HSE03 gives a neutral zinc vacancy defect (site 5 of 6) in ScNi2Zn10 [P-1] (26-atom simulation cell) a density of states within about 0.4 eV of the Fermi energy of 0.347 states/eV per atom.
vdW-DF2 gives Ga8SeS7 [Cm] (remark: doubtful: it includes the strain energy of another functional's geometry) a formation enthalpy of -0.69 eV atom⁻¹.